Computed values

InLa3Te2 [Immm] | r2SCAN+rVV10 | elastic constant (C11) 82.1 GPa | elastic constant (C12) 11.9 GPa | elastic constant (C13) 62.0 GPa | elastic constant (C22) 139 GPa | elastic constant (C23) 12.6 GPa | elastic constant (C33) 89.6 GPa
ZnPd4Sr2As3 [P-4m2] | r2SCAN | elastic constant (C11) 143 GPa | elastic constant (C12) 46.1 GPa | elastic constant (C13) 85.0 GPa | elastic constant (C33) 130 GPa | elastic constant (C44) 34.5 GPa | elastic constant (C66) 19.6 GPa
GaHCl2 [C2/c] | r2SCAN+rVV10 | elastic constant (C11) 18.5 GPa | elastic constant (C12) 5.0 GPa | elastic constant (C13) 7.3 GPa | elastic constant (C22) 21.4 GPa | elastic constant (C23) 4.6 GPa | elastic constant (C33) 14.5 GPa
Ga2Co4LaCa2 [C2/m] | r2SCAN | elastic constant (C44) 33.1 GPa | elastic constant (C55) 20.9 GPa | elastic constant (C66) 21.6 GPa | elastic constant (C15) -9.0 GPa | elastic constant (C25) 7.0 GPa | elastic constant (C35) 18.6 GPa
Fe2K6O5 [Cm] | r2SCAN+U | elastic constant (C44) 8.1 GPa | elastic constant (C55) 10.6 GPa | elastic constant (C66) 16.2 GPa | elastic constant (C15) 6.8 GPa | elastic constant (C25) -4.9 GPa | elastic constant (C35) -0.7 GPa
YPd2P2 [I4/mmm] | r2SCAN | elastic constant (C11) 216 GPa | elastic constant (C12) 79.0 GPa | elastic constant (C13) 120 GPa | elastic constant (C33) 227 GPa | elastic constant (C44) 69.7 GPa | elastic constant (C66) 41.1 GPa
BaCoF4 [Cc] | r2SCAN+U | elastic constant (C46) -0.2 GPa
Bi4VTe7 [P-3m1] | r2SCAN+rVV10 | elastic constant (C11) 75.2 GPa | elastic constant (C12) 20.8 GPa | elastic constant (C13) 19.4 GPa | elastic constant (C33) 35.3 GPa | elastic constant (C44) 20.0 GPa | elastic constant (C14) 9.6 GPa
C18H24N6O6S2 [P-1] | r2SCAN+rVV10 | elastic constant (C24) -1.6 GPa | elastic constant (C25) -1.7 GPa | elastic constant (C26) 1.0 GPa | elastic constant (C34) 0.1 GPa | elastic constant (C35) -3.7 GPa | elastic constant (C36) -0.4 GPa
CaFeF6 [P-1] | r2SCAN+U | elastic constant (C44) 39.7 GPa | elastic constant (C55) 25.5 GPa | elastic constant (C66) 20.1 GPa | elastic constant (C14) -15.4 GPa | elastic constant (C15) -17.1 GPa | elastic constant (C16) 7.8 GPa
Pt3MgB [R-3m] | r2SCAN | elastic constant (C11) 318 GPa | elastic constant (C12) 142 GPa | elastic constant (C13) 98.2 GPa | elastic constant (C33) 220 GPa | elastic constant (C44) 39.6 GPa | elastic constant (C14) -1.0 GPa
MnSO4F [P-1] | r2SCAN+U | elastic constant (C11) 137 GPa | elastic constant (C12) 28.4 GPa | elastic constant (C13) 36.4 GPa | elastic constant (C22) 80.1 GPa | elastic constant (C23) 24.3 GPa | elastic constant (C33) 110 GPa
ordered Hf0.75Ti0.25Si [Pm] | r2SCAN | elastic constant (C11) 329 GPa | elastic constant (C12) 81.8 GPa | elastic constant (C13) 85.1 GPa | elastic constant (C22) 269 GPa | elastic constant (C23) 119 GPa | elastic constant (C33) 249 GPa
Ir5Cr3 [Amm2] | r2SCAN | elastic constant (C44) 178 GPa | elastic constant (C55) 119 GPa | elastic constant (C66) 144 GPa
Nb2ScMgN4 [P2/m] | r2SCAN | elastic constant (C11) 461 GPa | elastic constant (C12) 136 GPa | elastic constant (C13) 154 GPa | elastic constant (C22) 463 GPa | elastic constant (C23) 150 GPa | elastic constant (C33) 449 GPa
Sr4N2Se [Cmcm] | r2SCAN | elastic constant (C11) 108 GPa | elastic constant (C12) 25.8 GPa | elastic constant (C13) 29.7 GPa | elastic constant (C22) 90.4 GPa | elastic constant (C23) 42.7 GPa | elastic constant (C33) 88.0 GPa
InAg2Ca [Fm-3m] | r2SCAN | elastic constant (C11) 77.1 GPa | elastic constant (C12) 54.0 GPa | elastic constant (C44) 27.6 GPa
PdCo2Te4 [Fd-3m] | r2SCAN | elastic constant (C11) 121 GPa | elastic constant (C12) 72.1 GPa | elastic constant (C44) 36.0 GPa
Ru3Sr8N8 [C2/m] | r2SCAN | elastic constant (C46) 2.1 GPa
Zr2BBi [P63/mmc] | r2SCAN | elastic constant (C11) 180 GPa | elastic constant (C12) 84.8 GPa | elastic constant (C13) 74.6 GPa | elastic constant (C33) 184 GPa | elastic constant (C44) 70.1 GPa
AuPdSc [I4mm] | r2SCAN | elastic constant (C11) 157 GPa | elastic constant (C12) 123 GPa | elastic constant (C13) 106 GPa | elastic constant (C33) 211 GPa | elastic constant (C44) 52.0 GPa | elastic constant (C66) 77.1 GPa
SnIrRuZr [I-4m2] | r2SCAN | elastic constant (C11) 309 GPa | elastic constant (C12) 166 GPa | elastic constant (C13) 154 GPa | elastic constant (C33) 333 GPa | elastic constant (C44) 95.6 GPa | elastic constant (C66) 147 GPa
HfLaSbO6 [P-31c] | r2SCAN | elastic constant (C11) 264 GPa | elastic constant (C12) 130 GPa | elastic constant (C13) 94.9 GPa | elastic constant (C33) 152 GPa | elastic constant (C44) 58.4 GPa | elastic constant (C15) 20.1 GPa
Zn2Sr3Ge2 [C2/m] | r2SCAN | elastic constant (C46) 0.6 GPa
YPd4Ga8 [I4/mmm] | r2SCAN | elastic constant (C11) 192 GPa | elastic constant (C12) 99.9 GPa | elastic constant (C13) 77.3 GPa | elastic constant (C33) 186 GPa | elastic constant (C44) 45.4 GPa | elastic constant (C66) 49.7 GPa
C16H22N10O10 [P-1] | r2SCAN+rVV10 | elastic constant (C44) 12.8 GPa | elastic constant (C55) 4.9 GPa | elastic constant (C66) 2.3 GPa | elastic constant (C14) -0.4 GPa | elastic constant (C15) -1.4 GPa | elastic constant (C16) -0.8 GPa
Ag4SbS5 [I4/m] | r2SCAN | elastic constant (C16) 3.9 GPa
ScZr2NiCu2In3 [Amm2] | r2SCAN | elastic constant (C44) 68.0 GPa | elastic constant (C55) 95.0 GPa | elastic constant (C66) 94.0 GPa
Ga2Y3Ge2 [C2/m] | r2SCAN | elastic constant (C11) 171 GPa | elastic constant (C12) 45.9 GPa | elastic constant (C13) 29.8 GPa | elastic constant (C22) 147 GPa | elastic constant (C23) 56.5 GPa | elastic constant (C33) 157 GPa
GaRh5Ca2Si2 [P4/mbm] | r2SCAN | elastic constant (C11) 217 GPa | elastic constant (C12) 117 GPa | elastic constant (C13) 113 GPa | elastic constant (C33) 201 GPa | elastic constant (C44) 64.4 GPa | elastic constant (C66) 77.1 GPa
cubic K2SiF6 [Fm-3m] | r2SCAN | elastic constant (C11) 39.0 GPa | elastic constant (C12) 17.5 GPa | elastic constant (C44) 12.5 GPa
Zr2Hf5Sc [Fmm2] | r2SCAN | elastic constant (C11) 177 GPa | elastic constant (C12) 61.2 GPa | elastic constant (C13) 58.7 GPa | elastic constant (C22) 176 GPa | elastic constant (C23) 60.7 GPa | elastic constant (C33) 176 GPa